Simulation summary

FeCo4Ni7(001) slab [P-1, no. 2], t_film = 6.0 Å | HSE03 | D(E) averaged from about 0.2 eV below to about 0.2 eV above EF: 0.313 states/eV per atom | spin polarisation in the vicinity of the Fermi level: -13.33 % | maximum site-projected spin moment: 3.326 Bohr magnetons
beta-Li3TaO4, nickel incorporated on the lithium sublattice (Ni_Li) (site 1 of 3), sublattice concentration 1/12 | HSE | unit-cell parameter a: 8.366 Å | unit cell dimension b: 8.836 Å | cell parameter along the c axis: 9.184 Å | ⟨dNN⟩ (dopant site, 4-fold coordination): 2.113 Å | volumetric strain based on volume per atom: 1.230 %